Calculated properties

formula  system  method  remark  isotropic hyperfine constant a of yttrium-89 [MHz]  Y-89 axial HFCC b (A∥ = a_iso + 2b) [MHz]
C-type Y₂O₃  Al atom occupying an Y lattice site (AlY), charge +1, spin 1/2, on the Y site with 6 O at a mean 2.28 Å, about C1 symmetry, nucleus: Y with 6 O at 2.21 to 2.35 Å, 2.32 Å from the atom with the most spin  hybrid DFT (HSE06)  the isotropic part lacks core polarization  5.89  -0.13